Calculated properties

Compound & Symmetry & Method & Remark & Result \\
\hline
AgAu$_4$Sn & F-43m & SevenNet-l3i5 (machine-learned potential) & without LO-TO splitting & ω$_{max}$(Γ) 204 cm⁻¹ \\
CrPt$_3$S$_8$ & C2/m & BEEF-vdW & doubtful: it includes the strain energy of another functional's geometry & heat of formation -0.38 eV/atom \\